First-principles data

Compound & Space group & Functional & Result \\
\hline
TaCo₂ & Fd-3m & r2SCAN & average DOS within approximately ±0.4 eV of the Fermi level 1.001 states/eV per atom; spin polarisation near the Fermi level 5.70 %; maximum local spin moment 1.503 μ_B \\
3R-NbS₂ & - & LDA & average DOS within approximately ±0.4 eV of the Fermi level 0.726 states/eV per atom \\